Computed values

Sc5TiAl4 in P4/mmm was studied in r2SCAN, where its bulk modulus equals 80 GPa.

Ca2Zn3Ge in Pmc21 was studied in r2SCAN, where its 3d-projected electron count per Zn site in the occupied bands equals 10, its zinc 3d band centre (filled states only, Fermi level at zero) equals -7.49 eV, its 4s-projected electron count per Ge site in the occupied bands equals 1.7, its germanium 4s band centre (filled states only, Fermi level at zero) equals -8.56 eV, its 4p-projected electron count per Ge site in the occupied bands equals 4.3 and its germanium 4p band centre (filled states only, Fermi level at zero) equals -2.46 eV.